First-principles data

formula  space group  case  functional  remark  result
amorphous In-Ga-O with In:Ga = 1:2  -  Ga atom (bonded to 4 O; 3.35 Å from the defect) at interstitial H (charge +1; as a hydroxyl; nearest metals Ga at 2.3 Å, Ga at 2.7 Å, In at 2.7 Å, Ga at 2.8 Å and Ga at 2.9 Å)  HSE06 on r2SCAN geometries  such values missed their lab check; a learned potential made the glass; includes a lasting rearrangement of the glass  ⁷¹Ga quadrupolar coupling constant C_Q -9.0 MHz
β-Ga2O3  -  oxygen-site carbon (C_O), threefold-coordinated O site with two tetrahedral Ga neighbors, charge state -1, 1 unpaired electron, no free-carrier scattering, 1×10²⁰ defects/cm³  PBEsol (partly with r2SCAN force constants) + T-matrix and Boltzmann transport  the same calculation in r2SCAN missed its lab check on dopants that give free carriers; the defect's scattering is probably a little low; leaves out scattering by the defect's spin or reorientation; the longest shear waves are probably too slow  mean phonon-defect scattering rate at 1 THz (force-constant perturbation only) 0.11 ns⁻¹
antipolar orthorhombic ZrO2 (Pbca) with Al substituting 6.25% of cation sites and 1.56% compensating O-site vacancies, dopants ordered plane by plane into adjacent cation planes perpendicular to the polar phase's b axis  -  supercell of Zr30Al2O63, σij = 0 for all components  HSE06 on r2SCAN+rVV10 geometries  not checked against measurements  total energy relative to the ferroelectric orthorhombic phase (Pca21) 14.4 meV per formula unit
bare Mo(110) surface  -  band of the up-and-down vibration of H bonded to three Mo (mixed with the in-plane vibration of H bonded to three Mo; one mode per cell) at the reacting site after the step NMe2* → MeN=CH2* + H* (earlier: NMe2 is adsorbed alone), simulation cell of 1.1 nm²  DFT-PBEsol  not checked against measurements; the product may have lower forms  IIR per cell (E ⊥ surface) 0.7 km/mol
amorphous In-Zn-O with In:Zn = 2:1  -  In atom (bonded to 6 O at 2.12 to 2.47 Å), pristine structure from quench run 8  LAK on r2SCAN geometries  such values missed their lab check, which had only other elements; a learned potential made the glass  ¹¹⁵In quadrupolar coupling constant C_Q 279 MHz
initially bare monoclinic HfO2(-111), then modified (O replaced by 2 Br: 3.1 per nm²)  -  recoil ejection of HfBr2 from the surface, kick along the outward normal to the group HfBr2 as a whole with ligands that it shared with its neighbours, which has 4 Hf-O and 3 Br-Hf bonds to the surface and whose Hf lies 2.50 Å below the highest atom, 1.31 nm² cell at 0 K, one trajectory after a recoil of 30.62 eV, the departing fragment being the kicked atoms with any ligands that hung on them, less any that have broken away  r2SCAN molecular dynamics  -  maximum backward pull on the departing fragment 7.77 eV/Å; Δz of the departing fragment at the maximum restoring force 0.92 angstrom
decomposition of SiH2Cl2* to SiH2Cl* + Cl* over silicon-terminated NbSi2(10-12) with preadsorbed fluorine (16.3 atoms/nm²)  -  A = 1.53 nm²  rev-vdW-DF2  the layer has a lower arrangement that the search missed; the barrier may be far too high, as the path may not begin at the reactant's lowest pose; the surface itself rearranges; counts from the reactant's rearranged layer; the top may be too high, as its layer is in a higher form than the reactant's; may include a further rebuilding of the surface  TS Cl···Si distance (bond cleavage) 2.41 angstrom; absolute value of the transition-state imaginary frequency, frozen slab 216 cm⁻¹; Q_ads^TS (Bader, net) 0.02 e; ZPVE correction to the forward barrier height -0.02 eV
zinc-blende GeSi  -  germanium-site palladium (Pd_Ge)  DFT-HSE06  less sure for a partly filled d or f shell  transition level ε(+1/0) measured from the VBM 0.14 eV; transition level ε(+1/0) measured down from the CBM 0.96 eV
CH3CCH3 adsorbed on Al-terminated NiAl(100)  -  -  rev-vdW-DF2  this method missed its lab check  formation energy with CH4(g) and H2(g) as reference states 1.55 eV
Si2H6 on the pristine bixbyite Y2O3 (111) surface  -  molecularly adsorbed at 0.52 per nm²  RPBE-D3//r2SCAN+rVV10  not checked against measurements; at best metastable, as a reacted form is lower in r2SCAN+rVV10  adsorption energy (negative if bound) -0.97 eV
alpha-BeO  -  Ag on Be's site  DD-RSH-CAM  -  shortest Ag–O separation, defect charge 0 1.98 angstrom; distance of the Ag atom from the lattice site, charge 0 0.08 angstrom; shortest Ag–O separation, defect charge -1 2.07 angstrom; distance of the Ag atom from the lattice site, charge -1 0.06 angstrom; shortest Ag–O separation, defect charge -3 2.10 angstrom; distance of the Ag atom from the lattice site, charge -3 0.11 angstrom
pristine Rh(111)  -  Cl atom (in Cl4Ta; bonded to Ta) of the adsorbed product of the step TaCl5 → TaCl4* + Cl*, at a coverage of 1.01/nm²  r2SCAN ΔSCF on r2SCAN+rVV10 geometries  its lab check passed, but had no case like this; the product may have lower forms  Cl 2p3/2 core-level binding energy (CLBE, Fermi-level reference, aligned to one measured peak) 198.37 eV
C  #227  calcium on a lattice site (Ca_C), charge state +2, 2 unpaired electrons, free-carrier scattering neglected, defect concentration 1 × 10²⁰ cm⁻³  r2SCAN + T-matrix and Boltzmann transport  this method missed its lab check on dopants that give free carriers; leaves out scattering by the defect's spin or reorientation; rough, as its spin state depends on the k-points  mean phonon-defect scattering rate at 4 THz (force-constant perturbation only) 6.0 ns⁻¹; mean phonon-defect scattering rate at 6 THz (force-constant perturbation only) 180 ns⁻¹; mean phonon-defect scattering rate at 8 THz (force-constant perturbation only) 530 ns⁻¹; mean phonon-defect scattering rate at 12 THz (force-constant perturbation only) 90 ns⁻¹; mean phonon-defect scattering rate at 16 THz (force-constant perturbation only) 170 ns⁻¹; mean phonon-defect scattering rate at 24 THz (force-constant perturbation only) 140 ns⁻¹
bixbyite In2O3  #206  indium-site boron (B_In), C2-symmetric In site, q = +3, 1 unpaired electron(s), off-centre B, no free-carrier scattering, 1×10²⁰ cm⁻³  PBEsol (partly with r2SCAN force constants) + T-matrix and Boltzmann transport  the same calculation in r2SCAN missed its lab check on dopants that give free carriers; the defect's scattering is probably a little low; leaves out scattering by the defect's spin or reorientation; rough, as an atom is too loosely held to be harmonic  lattice thermal conductivity (LTC) at T = 200 K 12.4 W/m·K; lattice thermal conductivity (LTC) at T = 400 K 6.79 W/m·K; lattice thermal conductivity (LTC) at T = 600 K 4.94 W/m·K
alpha-quartz GeO2  #152  silicon–aluminum complex (Si_Ge–Al_Ge), charge +1, spin 1, about C1 symmetry, nucleus: O with 1 Al at 1.84 Å and 1 Ge at 1.86 Å, with the most spin  DD-PBE0 on HSE06 geometries  -  isotropic part of the ¹⁷O hyperfine tensor -29.3 MHz; axial component of the ¹⁷O hyperfine tensor, (A∥ − A_iso)/2 -67.4 MHz; CQ(¹⁷O) -14.4 MHz; net spin within the atom's Voronoi cell 0.914 electrons
wurtzite AlN  #186  titanium–calcium complex (Ti_Al–Ca_Al), charge +1, spin 1/2, about C1 symmetry, nucleus: Al with 4 N at 1.85 to 1.90 Å, 1.9 Å from the atom with the most spin, the lower in isotropic coupling's size of 2 such  PBEsol on HSE06 geometries  -  ²⁷Al quadrupolar coupling constant 4.74 MHz; net spin within the atom's Voronoi cell -0.002 electrons
amorphous In-Ga-Zn oxide (In:Ga:Zn = 1:1:2)  -  Zn atom (neighbours O at 1.90, 1.95 and 1.96 Å; H at 1.71 Å; nearest metal Ga at 2.85 Å; 1.71 Å from the defect) at interstitial H (charge -1; as H on metal; nearest metals Zn at 1.7 Å, Ga at 1.7 Å, Zn at 2.6 Å, Ga at 3.2 Å and In at 3.3 Å)  LAK on r2SCAN geometries  such values missed their lab check; a learned potential made the glass; usually not the lowest form at this charge; includes a lasting rearrangement of the glass  ⁶⁷Zn quadrupole coupling constant (C_Q) -12.9 MHz; η (EFG) 0.28
initially bare TiN(100), then modified (N replaced by O: 8.4 per nm²)  -  recoil ejection of TiO from the surface, kick along the outward normal to the group TiO as a whole with ligands that it shared with its neighbours, which has 2 Ti-N, 2 Ti-O and 4 O-Ti bonds to the surface and whose Ti lies 0.36 Å below the highest atom, 0.71 nm² cell at 0 K  r2SCAN molecular dynamics  not checked against measurements; the threshold for a recoil of one of its atoms alone could be quite different  critical recoil energy 10.0 eV; ratio of threshold recoil energy to frozen-atom removal energy 0.93
Si3H8* → SiH3SiH2* + SiH3* step on Si-terminated tetragonal-phase MoSi2(112) at an Cl pre-coverage of 8.1 nm⁻²  -  A = 1.24 nm²  harmonic transition-state theory on rev-vdW-DF2  this method missed its lab check on clean surfaces' barriers; the layer has a lower arrangement that the search missed; the surface itself rearranges; the layer rearranges into a higher form than its reference, and a lower one may exist; may include a further rebuilding of the surface; DFT didn't follow the whole path  log10 of the reactive sticking probability at 300 °C, assuming no blocking by the layer -25.7
A-type La2O3  -  lanthanum-site bismuth (Bi_La), N↑ − N↓ equivalent to 0 μB at q = +2 and 1 μB at q = +1  HSE06 + one-dimensional multiphonon theory  one charge is never the lowest (negative U); one vibration describes it poorly; the host also self-traps holes; such values missed their lab check badly, and real capture can be far faster  hole capture cross-section σp at 300 K via direct multiphonon emission, defect charge q = +1 before capture 1.8e-16 cm²; hole capture cross-section σp at 150 K via direct multiphonon emission, defect charge q = +1 before capture 5.6e-17 cm²; hole capture cross-section σp at 450 K via direct multiphonon emission, defect charge q = +1 before capture 2.6e-16 cm²; Cp (300 K, direct multiphonon capture, defect charge q = +1 before capture) 1.4e-09 cm³/s; activation energy of the hole capture cross section near 300 K for charge state +1 0.03 eV
Se vacancy with added N near the interface of amorphous Al2O3 on monolayer WSe2  -  1L-WSe2 side of interface 1, defect-interface separation 1.6 Å  HSE06+D3(BJ)  one site in one model; includes a wider rearrangement of the stack; this method missed its lab check  (0/-1) charge transition level above the VBM of monolayer WSe2 0.44 eV
beta-Si3N4  P63/m  Rh on Si's site, charge +1, no free-carrier scattering, averaged over directions  PBEsol (partly with r2SCAN force constants) + T-matrix and Boltzmann transport  the same calculation in r2SCAN missed its lab check on dopants that give free carriers; the defect's scattering is probably a little low; may not be converged in the phonon mesh; this method makes the pure crystal's conductivity far too high  lattice thermal conductivity κL (300 K, 1e17 defects/cm³) 162 W/m·K; lattice thermal conductivity at 300 K for a defect concentration of 1 × 10¹⁸ cm⁻³ 154 W/m·K; lattice thermal conductivity (LTC) with 1 × 10^19 defects/cm^3 at T = 300 K 116 W/m·K; phonon thermal conductivity at 300 K and a defect density of 1 × 10²⁰ cm⁻³ 52.2 W/m·K
a-ZnSnO3  -  reaction Sn-O + NH3 → Sn-NH2 + H-O of one molecule with one Sn-O bond, at one representative 2.03 Å Sn–O bond, attacked Sn coordinated by 6 O, leaving O by 1 Zn and 2 Sn at 106° and 128° to that bond  r2SCAN+rVV10  this method missed its lab check on reaction energies; a learned potential made the glass; other bonds change too; the search is unsure in glasses with a metal; the energy may include a settling of the glass  ΔrE relative to the infinitely separated molecule and glass, negative if exoergic 2.03 eV
ferroelectric LiTaO3  -  tantalum-site palladium (Pd_Ta)  DD-RSH-CAM  a charge may not be stable  zero-phonon line (ZPL) for hole capture at q = -2 3.51 eV; dFC (hole capture, initial charge state -2) 1.28 eV; average phonon energy for hole capture in charge state -2 81 meV; lower bound to the Huang-Rhys S factor for hole capture at a centre in charge state -2 15.7; crossing-point barrier for nonradiative multiphonon hole capture by the center in charge state -2 0.97 eV; free-to-bound emission peak (radiative hole capture, initial q = -2) 2.23 eV